Compound  Space group  Functional  Remark  Formation enthalpy [eV/atom]
Sn3Sb2  P-3m1  OFR2  doubtful: it includes the strain energy of another functional's geometry  0.14
LaSc3GaN5  R3m  PET-OMat-S (machine-learned potential)  -  -1.35